DFT (r2SCAN) gives an O atom (bonded to 1 In, 1 Ga and 1 Zn; 3.51 Å from the defect) at an O vacancy (charge 0; the missing O was bonded to 3 In and 1 Zn; nearest metals In at 1.5 Å, In at 2.0 Å, In at 2.4 Å, Zn at 2.5 Å and Zn at 3.1 Å) in amorphous form of InGaZnO4 (remark: such values missed their lab check; a learned potential made the glass) a quadrupole coupling C_Q of ¹⁷O of -3.75 MHz and a field-gradient asymmetry η of 0.52. HISS predicts that oxygen vacancy (V_O) close to the interface between amorphous SiO2 and amorphous InGaZnO4 (model 2) (1.2 Å into the amorphous InGaZnO4 from interface 1, total charge +2, reaction: H in the O vacancy + H on a nearby anion → the vacancy + H2) (remark: one path at one site in one model; not checked against measurements) has a reverse barrier of 0.19 eV. r²SCAN with a full core hole gives an O atom (neighbours In at 2.16 Å (which has 5 O), In at 2.27 Å (5 O), In at 2.29 Å (6 O), In at 2.38 Å (6 O); 2.02 Å from the defect) at an O vacancy (charge +2; the missing O was bonded to 3 In and 1 Ga; nearest metals In at 2.0 Å, In at 2.4 Å, In at 2.7 Å, Ga at 2.9 Å and In at 3.2 Å) in amorphous 4:2:3 indium-gallium-zinc oxide (spectrum broadened by 1 eV, photon energies calibrated using the experimental ZnO peak) (remark: not checked against measurements; a learned potential made the glass) a peak cross-section of the O K-edge absorption (1st of 2 peaks) of 1.09 Mb and a peak cross-section of the O K-edge absorption (2nd of 2 peaks) of 0.65 Mb. CCSD(T)//PBE0-D3(BJ) gives the gas-phase reaction GeCl3 → GeCl2 + Cl a bond dissociation enthalpy at 298 K of 174.3 kJ/mol. r²SCAN+rVV10 predicts that the reaction Si-C + HF → Si-F + H-C of one molecule with one Si-C bond in amorphous SiCN:H with a hydrogen content of 21 at.% (simulation cell Si46N32C26H28) (at one 2.03 Å bond picked for a low transition state, with the attacked Si bonded to 2 N and 2 C, and the leaving C to 4 Si at angles of 112°, 121° and 131° to the bond, at the transition state) (remark: the glass is a bond-switching model) has an imaginary wavenumber with the rest of the glass held still of 598 cm-1, a distance from the attacked Si to the leaving C of 2.23 Å, a distance from the attacked Si to the molecule's F of 2.21 Å, a distance from the molecule's F to the transferred H of 1.16 Å and a distance from the leaving C to the transferred H of 1.38 Å. r²SCAN+rVV10 gives wurtzite AlN in which Hf replaces 4.17% of the cations and C replaces 4.17% of the anions (zero pressure, one Al46Hf2C2N46 SQS) (remark: not checked against measurements) a lattice constant a of 3.139 Å and a lattice constant c of 4.960 Å. DFT (r2SCAN) gives O trapped at a vacancy in Cu [Fm-3m] (O next to 4 Cu) a shortest O-Cu distance of 2.01 Å and a distance of O from the nearest ideal Cu site (a vacated one) of 0.99 Å. scalar-relativistic Hartree-Fock gives the As + Cd system (two neutral atoms in free space) (most stable electronic state found, E = 0 for the dissociated atoms) (remark: not checked against measurements) an interaction energy (0.3 Å apart) of 9685.8 eV, an interaction energy (0.35 Å apart) of 6505.5 eV, an interaction energy (0.4 Å apart) of 4592.9 eV, an interaction energy (0.45 Å apart) of 3267.5 eV, an interaction energy (0.5 Å apart) of 2325.7 eV and an interaction energy (0.6 Å apart) of 1273.4 eV.